IrFe₂Zr₃(110) [P4/mmm, #123], 9.0 Å thick
functional: hybrid DFT (HSE06)
remark: doubtful: it includes the strain energy of another functional's geometry
surface energy: 1.5 J/m2

GaCoCr₂O₆ [R3, #146]
functional: DFT (r2SCAN)
remark: doubtful: the cell isn't fully relaxed
energy of formation: -2.0 eV/atom